Calculated properties

* monoclinic Ti2W2CoPt3Si8 (space group C2/m): r2SCAN meta-GGA volume per atom 14.3 Å3/atom